First-principles data

At the LDA level, a two-dimensional (2D) nanosheet of NbSeTe (bilayer, 180° twist, Se above a hollow site) (remark: doubtful) shows a work function φ of 5.3 eV.
At the SCAN level, CuIrAl10 (#47) ((1+1) SL) shows a N(E) within ~0.4 eV of E_F of 0.319 states/eV per atom.
According to SevenNet-0 (machine-learned potential), SrPd2GaSi (P4/nmm) has a V/N of 20 Å³/atom.
According to r2SCAN, TiNi2Al2 (#160) has a N(E) within ~0.4 eV of E_F of 0.736 states/eV per atom.
According to PET-MAD-S 1.6 (machine-learned potential), CsKAgF5 (Pmm2) (2 + 2 superlattice) has a V/N of 20 Å³/atom.
At the vdW-DF2 level, Ba2SrMgS4 (P2/m) shows a theoretical energy gap of 2.1 eV.
According to HSE06, CaZnBiH (#156) has a V/N of 21 Å³/atom.
According to r2SCAN, CsRbCd2SbBi (#25) ((1+1) SL) has a density of 5.788 g/cm³, a mean nearest-neighbor separation of 3.264 Å, a lattice parameter a of 7.064 Å, a cell length b of 7.066 Å, a unit-cell parameter c of 8.897 Å and an average distance d_avg from Rb to the 9 nearest atoms of 3.849 Å.
According to r2SCAN+rVV10, a sheet of SrH2S2 (two layers, parallel, H over S) has an electron affinity (EA) of 1.3 eV.
At the PBEsol level, Fe2MnPt (P-6m2) shows a ΔH_f of 0.2 eV atom⁻¹.
According to r2SCAN, Co2HfSi2 (#139) has a N(E) within ~0.4 eV of E_F of 0.481 states/eV per atom.
At the evGW+BSE level, PNBr2 (#36) shows an E_b (lowest direct exciton) of 1.674 eV, an energy of the first bright exciton of 5.828 eV and a n(589 nm) with excitonic effects of 1.740. As measured, PNBr2 (Pnma) has a refractive index of 1.72 (single crystal, least principal value).
At the PBEsol level, NdPt2SiGe (#107) ((1+1) SL) shows a N(E) within ~0.4 eV of E_F of 1.729 states/eV per atom, a DOS spin polarization near E_F of 59.49 % and a max. atomic spin moment m_s of 3.035 μB.
According to r2SCAN+SOC, MgHf2C (#166) has a V/N of 18 Å³/atom.
At the PBEsol level, TmPdSb (F-43m) shows a ΔH_f of -1.0 eV atom⁻¹.
According to HSE06, RbScSe2 (#160) has a theoretical energy gap of 2.4 eV.